## trigonal Cd4 S1 Se5 Zn2 [P3m1], -1.5% biaxial strain parallel to (0001)
DFT (PBEsol) results
calculated smallest direct gap: 0.548 eV

## 3C-SiC [F-43m]
PW91 results
calculated smallest direct gap: 4.595 eV
observed: smallest direct gap 6.0 eV (3C, 298 K)

## hexagonal Cl2 I1 K3 [P-6m2]
GW (G₀W₀@LDA) results
calculated smallest direct gap: 5.629 eV

## hexagonal ordered Ge0.5Si0.5C [P-6m2], +0.5% uniaxial strain parallel to [0001]
HSE06@PBE results
calculated smallest direct gap: 2.329 eV

## Ga6Se5S [Cm]
HSE06@PBE results
calculated smallest direct gap: 1.657 eV

## rhombohedral In1 Na1 O2 [R-3m], at the lattice parameters of AgInO2
DFT (PBEsol) results
calculated smallest direct gap: 1.039 eV
observed: unstrained In1 Na1 O2 (R-3m): band gap 3.9 eV (powder)

## rhombohedral Al1 O4 Sc1 Zn1 [R3m]
HSE06+D3(BJ)-ATM results
calculated smallest direct gap: 5.096 eV

## ordered Sn0.5Ge0.5Se2, two-dimensional crystal, biaxially strained in plane by -1.2%
HSEsol results
remark: doubtful: the step to a band edge, which was taken from another method's bands, may not hold here
calculated smallest direct gap: 0.881 eV